Calculated properties

Compound & Method & Remark & Static dielectric constant \\
\hline
glassy aluminum yttrium oxynitride (Y/(Al+Y) = 0.19, N/(N+O) = 0.21) & DFT-r2SCAN & a learned potential made the glass & 10.6 \\